r2SCAN meta-GGA predicts that orthorhombic DyZn2 [Imma, #74] has a bare Drude plasma energy of 4.23 eV, a minimum unscreened ħω_p over polarizations of 3.85 eV, a lowest plasmon energy ħω_pl of 13.37 eV, a Q_LSP (−ε′/ε″) at 633 nm of 0.50, a solar absorptance at zero transmittance of 39 % and a visible transmittance T_vis at a film thickness of 10 nm of 38 %.
r2SCAN shifted to the HSE06 gap gives monoclinic Y2SnF8 [C2/m, #12] a lowest photon energy with direct absorption coefficient α_dir ≥ 1 μm⁻¹ of 6.14 eV, a theoretical E_onset − Eg of 0.03 eV, a lowest photon energy with direct absorption coefficient α_dir ≥ 10 μm⁻¹ of 6.30 eV, a direct absorption coefficient at 589 nm of 0.00 per μm and a theoretical maximum power conversion efficiency of a 0.5 μm thick solar cell from direct absorption of 0.0 %.